Computed values

| Compound | Case | Functional | Remark | Spin population summed over all Mg atoms [electrons] | Spin population summed over all O atoms [electrons] |
|---|---|---|---|---|---|
| magnesium oxide (MgO) | magnesium vacancy, q = +1, S = 3/2, approximately C_2v symmetry | PBEsol on HSE06 geometries | HSE06, which gave the structure, may spread the hole too far | -0.04 | 3.04 |